Calculated properties

Crystal & Space group & Case & Functional & Remark & Result \\
\hline
NbRh8 & I4/mmm & (001) surface, 7.6 Å film & r2SCAN & - & mean density of states in a window of roughly ±0.2 eV centred on EF 1.480 states/eV per atom \\
Zr2N2O & C2/m & (010) surface, 6.4 Å film & HSE06 & - & electron affinity 2.64 eV \\
GaZnAl2Ni3 & No. 12 & - & BLYP & doubtful: it includes the strain energy of another functional's geometry & energy relative to the composition-weighted average of Ni3Zn3Ga and Ni3Al3Ga in their R-3m forms -6.794 meV atom⁻¹ \\
Ru2Co3Ni & P3m1 & (11-20) surface, 3.9 Å film & r2SCAN & doubtful: it includes the strain energy of another functional's geometry & surface formation energy 2.67 J m⁻² \\
rocksalt HfN & - & Ga_Hf defect, 1 in 16 & LAK & doubtful: it includes the strain energy of another functional's geometry & substitution energy 4.12 eV \\
Ti3TaCo8 & R3m & neutral Co vacancy (site 4 of 4), 36-atom cell, from the pure elements & r2SCAN & doubtful & defect formation enthalpy ΔHf 2.04 eV \\
SnWS4 & No. 164 & Se_S defect (site 3 of 4), 1 in 24 & PET-OMat-S+D3(BJ) (machine-learned potential) & - & substitution energy 0.38 eV \\
AcOCl & No. 129 & - & r2SCAN & - & computed maximum bandgap in the neighbourhood of the Fermi energy 4.852 eV; computed gap between the highest occupied and lowest unoccupied levels 4.852 eV \\
Zn2TeS & No. 115 & - & Stillinger-Weber (force field) & - & volume per atom 24.2 Å3/atom \\
AlBiO3 & C2/m & - & PBEsol & - & formation enthalpy -2.16 eV/atom \\
GaInSSe2 & No. 160 & nanosheet, 1 layer & r²SCAN+D3(BJ) & - & average nearest-neighbour interatomic distance 2.425 Å; geometric thickness (center to center of the outermost atoms) 6.270 Å; lattice parameter a 3.877 Å \\
SnNbK2O6 & No. 225 & Ta_Nb defect, 1 in 4 & PBEsol & - & substitution energy -0.67 eV \\
CdZn3Te4 & R3m & Ga substituting for Cd, 1 in 4 & r2SCAN & - & substitution energy 1.18 eV \\
Sc2BaS3 & No. 164 & Ta_Sc defect, 1 in 8 & LDA & - & mean density of states in a window of roughly ±0.4 eV centred on EF 0.414 states/eV per atom \\
Mo3Ti3Ge2Si & No. 189 & (10-10) facet, 18.1 Å film & optPBE-vdW & doubtful: it includes the strain energy of another functional's geometry & surface formation energy 2.09 J m⁻² \\
VAg3SSe3 & No. 160 & Cl_S defect, 1 in 4 & WC & - & substitution energy 0.08 eV \\
Ni2SrBa3H8 & No. 38 & - & LDA & doubtful: it includes the strain energy of another functional's geometry & formation enthalpy -0.46 eV/atom \\
Ce2N2Se & P-3m1 & (10-11) surface, 6.1 Å film & r²SCAN+D3(BJ)-ATM & - & electron affinity 1.77 eV \\
KMnF4 & P21/c & (010) surface, 7.7 Å film & PBEsol+U & doubtful: it includes the strain energy of another functional's geometry & surface formation energy 0.38 J m⁻² \\
PdCs2H2 & No. 58 & V_Cs (q = 0) defect, 30-atom cell & r2SCAN & - & computed maximum bandgap in the neighbourhood of the Fermi energy 2.153 eV; computed gap between the highest occupied and lowest unoccupied levels 0.000 eV \\
Al2AsSb & No. 26 & - & HSE06 & - & computed lowest direct band-gap energy E_dir 1.542 eV; directional harmonic mean hole mass ⟨1/mh*⟩⁻¹ 0.272 m_e \\
GaHf2N & No. 194 & (10-10) facet, 13.8 Å film & HSE12 & - & mean density of states in a window of roughly ±0.2 eV centred on EF 0.322 states/eV per atom \\
BaSiF6 & No. 166 & (11-20) facet, 3.6 Å film & r2SCAN & - & electron affinity 1.41 eV \\
In4SbSe3 & I4/mmm & (100) surface, 14.7 Å film & LDA & - & mean density of states in a window of roughly ±0.2 eV centred on EF 0.369 states/eV per atom \\